Na₄CuNi₃O₈ in C2/m / r2SCAN+U (remark: the magnetic order is undecided) / magnetic moment per atom 0.00 μ_B/atom
K₄CoH₆ in Im-3m / DFT (r2SCAN) / magnetic moment per atom 0.00 μ_B/atom
Li7SiF3 in P4/mmm / DFT (r2SCAN) / magnetic moment per atom 0.00 μ_B/atom
MgSiN₂ in Pmc2₁ / r2SCANh / magnetic moment per atom 0.00 μ_B/atom
Sc₅Pt₃C in P6₃/mcm / DFT (r2SCAN) / magnetic moment per atom 0.00 μ_B/atom
YGaWO₆ in P312 / DFT (r2SCAN) / magnetic moment per atom 0.00 μ_B/atom
As₃OS₅I in P-1 / r2SCAN+D4 / magnetic moment per atom 0.00 μ_B/atom
SrCa₂F₆ in P-3m1 / r2SCAN0 / magnetic moment per atom 0.00 μ_B/atom
RaSnCl₆ in R-3m / r2SCAN+rVV10 / magnetic moment per atom 0.00 μ_B/atom
Lu₂CI₂ in P-3m1 / r2SCAN+rVV10 / magnetic moment per atom 0.00 μ_B/atom
Fr₂CuIr(CN)₆ in Fm-3m / r2SCAN+rVV10 / magnetic moment per atom 0.00 μ_B/atom
Mn2F5 in Pc / r2SCAN+U+rVV10 / magnetic moment per atom 1.29 μ_B/atom